First-principles data

DFT-LDA gives perovskite-structured SrHfO3 with 1 vacancy on the Hf sublattice and 2 on the O sublattice per 8 f.u. (lowest arrangement found, stress-free, space group P1, pseudocubic axes a ≤ b ≤ c) (remark: the same calculation in r2SCAN+rVV10 missed its lab check) a soft phonon frequency for polarization along b of 54 1/cm and a fractional soft-mode contribution to ε_ion along a of 0.09.